First-principles data

Formula & Symmetry & Case & Method & Remark & Result \\
\hline
ζ-diniobium pentoxide & - & Mo$_{Nb}$ defect & HSE06 & less sure for a partly filled d or f shell; the host's gap is unsure & charge-state transition level (+/0) referenced to the VBM 2.93 eV; charge-state transition level (+/0) under the CBM 1.24 eV \\
W_Mo + H adatom pair in a suspended 2H-MoS$_2$ monolayer & - & - & r²SCAN+rVV10+SOC & such values missed their lab check & charge-state transition level (+/0) referenced to the VBM 0.95 eV; charge-state transition level (+/0) under the CBM 0.78 eV; position of the +1/0 defect transition level relative to E$_{vac}$ -5.18 eV; charge-state transition level (0/-) referenced to the VBM 1.80 eV; charge-state transition level (0/-) under the CBM -0.07 eV; position of the 0/-1 defect transition level relative to E$_{vac}$ -4.33 eV \\
Si2ON2 & Cmc21 & Ru on Si's site & r²SCAN with HSE06 band edges & less sure for a partly filled d or f shell; a charge may not be stable; the carriers may be the host's own; the host's gap may be too narrow & charge-state transition level (2+/+) referenced to the VBM 0.24 eV; charge-state transition level (2+/+) under the CBM 6.38 eV \\
alpha-quartz silicon(IV) oxide & - & Si$_{i}$ defect, total magnetic moment 0 μB for q = +2 and 1 μB for q = +1, metastable configuration at q = +2 & HSE06 & - & charge-state transition level (2+/+) referenced to the VBM 3.70 eV; charge-state transition level (2+/+) under the CBM 4.12 eV \\
an extra Al atom in amorphous MgAl2O4 & - & mean over cells' lowest sites & HSE06 on r²SCAN geometries & not checked against measurements; a learned potential made the glass; an electronic state is unsure & charge-state transition level (+/0) referenced to the VBM 5.03 eV \\
vanadium on W's site in free-standing monolayer WS2 (2H) under 2% biaxial compression & - & - & dielectric-dependent range-separated hybrid r²SCAN & depends on the cell's size; such values missed their lab check & charge-state transition level (+/0) referenced to the VBM 0.09 eV; charge-state transition level (+/0) under the CBM 3.03 eV; position of the +1/0 defect transition level relative to E$_{vac}$ -6.26 eV \\
zinc-blende gallium monoarsenide & F$\bar{4}$3m, cubic & P$_{Ga}$ defect & DD-RSH-CAM & spin-orbit coupling matters here, and is left out & charge-state transition level (2+/+) referenced to the VBM 0.67 eV; charge-state transition level (2+/+) under the CBM 0.90 eV; charge-state transition level (+/0) referenced to the VBM 0.97 eV; charge-state transition level (+/0) under the CBM 0.60 eV \\
ordered Hf$_{0.5}$Zr$_{0.5}$O$_2$ & Cmmm, orthorhombic & S$_{O}$ defect, at the 4j Wyckoff position with 2 Hf and 1 Zr nearest neighbors at an average distance of 2.10 Å & G0W0@r²SCAN + r²SCAN relaxation energies & an unsure finite-size correction; the host's gap may be too narrow; not converged with the cell's size; not checked against measurements & charge-state transition level (6+/4+) referenced to the VBM 1.88 eV \\